Calculated properties

[PBEsol on HSE06 geometries] monoclinic HfO2 (space group P21/c), La on Hf's site next to Lu on Hf's site, charge -1, spin 1/2, about C1 symmetry, nucleus: O with 1 Hf at 2.07 Å, 1 O at 2.13 Å, 1 Lu at 2.14 Å and 1 La at 2.30 Å, with the most spin (remark: this charge is never the stable one): a_iso(¹⁷O) = -35.8 MHz, axial component of the ¹⁷O hyperfine tensor, (A∥ − A_iso)/2 = -71.0 MHz, C_Q(¹⁷O) = -7.09 MHz, spin-up minus spin-down electron count in the atom's Voronoi cell = 0.443 electrons